compound & system & functional & remark & activation energy from the local Arrhenius slope for gaseous product desorption at 250 °C [eV] & 250 °C desorption rate constant of the gaseous product, as log10(k/s⁻¹) \\
\hline
methylated amorphous SiO2 with 2.8 Si-CH3/nm² and 1.4 OH/nm² (model of SiOCH) & reaction O-H* + Ru(EtCp)(NC4H4) → O-Ru(EtCp)* + pyrrole (Ru(EtCp)(NC4H4) = (ethylcyclopentadienyl)(pyrrolyl)ruthenium) at a full inhibitor layer of bis(dimethylamino)dimethylsilane (bound by SiMe2(NMe2)2 + H* → SiC4H12N* + C2H7N; 0.7 per nm²), surface cell area 1.45 nm², p = 10 Pa & transition-state theory on optB88-vdW//r2SCAN+rVV10 & not checked against measurements; one patch of a glass that a learned potential made; the slab may have a lower form; with estimated vibrations & 0.79 & 9.8 \\